Calculated properties

At the PBE level, Co-site Fe (Fe_Co) (site 2 of 2) in monoclinic Co3Ni2Si10 (C2/m) (on 1 of 6 sublattice sites) shows a unit-cell edge length a of 6.586 Å, a b lattice parameter of 19.08 Å, a cell length c of 3.789 Å, an average distance from the impurity site to the 8 nearest atoms of 2.315 Å and a relative change in mean atomic volume of 0.209 %.

At the SCAN level, Zr-site Ta (Ta_Zr) in orthorhombic ordered Zr0.5Ti0.5Si2 (F222) (on 1 of 6 sublattice sites) (remark: doubtful: it includes the strain energy of another functional's geometry) shows a substitution energy of 0.10 eV.

At the r2SCAN level, Mo-site Nb (Nb_Mo) in trigonal MoSiC2 (P3m1) (11.1% Nb-doped) shows an average DOS within approximately ±0.4 eV of the Fermi level of 0.298 states/eV per atom.

At the PBE level, a monoclinic ordered Ge0.25Si0.75(100) slab (C2) (13.5 Å thick hydrogen-passivated film) shows a slab thickness between the outermost non-H nuclei of 11.39 Å and a d_min (non-H atoms only) of 2.314 Å.